amorphous Zr45Hf36Mg19 oxide | r2SCAN+rVV10 (remark: a learned potential made the glass) | Cahill-Pohl minimum thermal conductivity at 300 K 1.0 W/m·K | Cahill-Pohl minimum thermal conductivity at high temperature 1.2 W/m·K | longitudinal wave velocity 5.51 km s⁻¹ | shear wave speed 2.86 km s⁻¹
amorphous Zr18.18Al18.18O63.64, N(O) center, site-averaged | DFT-HSE06 (remark: this method failed its lab check; a learned potential made the glass) | effective Hubbard correlation energy U of the defect in the 0 charge state -0.54 eV